| compound | space group | case | observed | functional | remark | result |
|---|---|---|---|---|---|---|
| Sr4ThC9 | Im-3m | - | - | r2SCAN | - | shear modulus 53 GPa; Young's modulus 135 GPa |
| CaCu5V2O12 | P2 | - | - | r2SCAN | - | density 5.49 g/cm³; energy above competing phases 85 meV/atom; cohesive energy 4.82 eV/atom; states at Fermi level 0.19 per eV per atom |
| Y3Pd12Bi | P4/mmm | (001) surface plane | - | r2SCAN | - | adsorption energy of H by r2SCAN -0.71 eV; adsorption energy of CO by r2SCAN -2.04 eV; adsorption energy of H less that of CO by r2SCAN 1.33 eV |
| Ba2MgS3 | Pnma | - | - | r2SCAN | - | magnetic moment 0.00 μB/atom |
| La3TaSeS6 | P63 | - | - | r2SCAN | - | magnetic moment 0.00 μB/atom |
| CuMg2InTe4 | I-42m | H interstitial defect | - | the study of a defect (r2SCAN, against HSE06's band edges) | - | defect's formation energy in mid-gap, under the growth that favours it 1.73 eV |
| Li2H4TeO6 | C2/c | - | - | r2SCAN+D4 | - | density 3.73 g/cm³; energy above competing phases -9 meV/atom |
| FeCo3 | Fm-3m | - | - | r2SCAN | - | volume 11.2 Å³/atom |
| AgPdTe4 | P-3m1 | - | - | optB86b-vdW | - | density 7.91 g/cm³; energy above competing phases 26 meV/atom; states at Fermi level 0.68 per eV per atom |
| CoNi2Zn | P4/mmm | - | - | r2SCAN | - | shear modulus 87 GPa; Young's modulus 226 GPa |
| Cu5O6 | C2/m | - | - | r2SCAN+U+rVV10 | - | bulk modulus 129 GPa |
| Sr2Sb2O7 | Fd-3m | - | - | PBEsol | - | bulk modulus 139 GPa |
| Sr2AlNbO6 | Fm-3m | (210) surface | - | r2SCAN | - | surface energy 1.50 J/m2 |
| Y4N2Te3 | C2/m | - | - | r2SCAN | - | energy above competing phases 46 meV/atom |
| Ni5Zn3GaAs | R3m | (0001) surface plane | - | r2SCAN | on the second side of (0001), next to Ni and Zn | energy of H2's fragments side by side in r2SCAN -0.22 eV |
| Ti3Ga2B4 | P-3m1 | - | - | r2SCAN | - | magnetic moment 0.00 μB/atom |
| TiTa6V12WS38 | P1 | (001) surface | - | r2SCAN | on the V side of (001), next to V | barrier to splitting adsorbed CH4 in r2SCAN 1.52 eV; barrier to splitting gaseous CH4 in r2SCAN 0.98 eV; energy of CH4's fragments side by side in r2SCAN 0.77 eV; transition-state energy for splitting CH4 in r2SCAN 0.98 eV |
| litidionite (KNaCuSi4O10) | - | - | density = 2.75 g/cm³ (litidionite, triclinic) | r2SCAN | - | density 2.90 g/cm³; energy above competing phases 1 meV/atom; cohesive energy 5.72 eV/atom |
| Mg2Si3O8 | C2/m | - | - | r2SCAN | - | shear modulus 86 GPa; Young's modulus 226 GPa |
| CsBa2AgHg2Te2Se2F2 | Cm | - | - | r2SCAN with spin-orbit coupling | - | spin splitting at the conduction edge in r2SCAN 5 meV; linear coefficient of the conduction edge's spin splitting in r2SCAN 0.12 eV Å; share of Rashba's pattern in the conduction edge's spins in r2SCAN 48 %; share of the conduction edge's spins on one axis in r2SCAN 88 %; overall share of the conduction edge's spins on one axis in r2SCAN 86 %; valley splitting of the valence edge in r2SCAN 0.000 meV |
| LiMgMnIn14As16 | C2 | - | - | r2SCAN | - | bulk modulus 56 GPa |
| Li7Ag32AuF40 | P2 | - | - | r2SCAN | - | volume 13.1 Å³/atom |
| KGa2Mo6N9 | P-6 | - | - | r2SCAN | - | bulk modulus 172 GPa |
| Ca4Ta6O19 | I23 | - | - | HSE06 | - | computed least direct gap 4.32 eV |